{"formula": "β-V2N", "sg": "P-31m", "xc": "PBEsol", "density of electronic states g(E) within roughly 0.4 eV on either side of the Fermi level [states/eV per atom]": 0.603, "frequency of the highest optical mode at Γ in the computed cell [cm-1]": 690.2}
{"formula": "elemental rhodium", "xc": "LDA", "density of electronic states g(E) within roughly 0.4 eV on either side of the Fermi level [states/eV per atom]": 1.325}
{"formula": "Ag2Pt3Pd3", "sg": "C2/m", "xc": "r2SCAN", "density of electronic states g(E) within roughly 0.4 eV on either side of the Fermi level [states/eV per atom]": 0.901, "frequency of the highest optical mode at Γ in the computed cell [cm-1]": 219.5}
{"formula": "AlIn3Te8", "sg": "C2/m", "case": "on the lattice of AlIn3Se8", "xc": "optPBE-vdW", "density of electronic states g(E) within roughly 0.4 eV on either side of the Fermi level [states/eV per atom]": 0.509}
{"formula": "Ga6N2P2BiSb", "sg": "P1", "xc": "SG4", "density of electronic states g(E) within roughly 0.4 eV on either side of the Fermi level [states/eV per atom]": 0.203}
{"formula": "Au2InBS4", "sg": "I-4", "xc": "PBEsol+D3(BJ)", "density of electronic states g(E) within roughly 0.4 eV on either side of the Fermi level [states/eV per atom]": 0.126}
{"formula": "Co4Lu2GdLaSi4", "sg": "Imm2", "xc": "r2SCAN", "density of electronic states g(E) within roughly 0.4 eV on either side of the Fermi level [states/eV per atom]": 0.521, "spin polarization near the Fermi level [%]": 0.81, "shear modulus (VRH average) [GPa]": 49.93, "polycrystalline Young's modulus (Hill) [GPa]": 122.2, "frequency of the highest optical mode at Γ in the computed cell [cm-1]": 395.0, "highest spin moment of any atom [μ_B]": 7.148}
{"formula": "Zr3Hf5S4", "sg": "Cm", "xc": "r2SCAN", "density of electronic states g(E) within roughly 0.4 eV on either side of the Fermi level [states/eV per atom]": 0.321, "frequency of the highest optical mode at Γ in the computed cell [cm-1]": 362.9, "enthalpy of mixing ΔH_mix from the P-3m1 end members Zr2S and Hf2S [meV/atom]": 2.497}